First-principles data

Q: What does r2SCAN+rVV10 give for MgCaTe₂ (space group R3̄m, No. 166) (T = 300 K)?
A: The phononic part of the thermal conductivity for heat flow along the crystallographic a axis is 3.4 W m⁻¹ K⁻¹, the lattice thermal conductivity κ_l in the b direction is 3.4 W m⁻¹ K⁻¹ and the κ_lat (c axis) is 4.2 W m⁻¹ K⁻¹.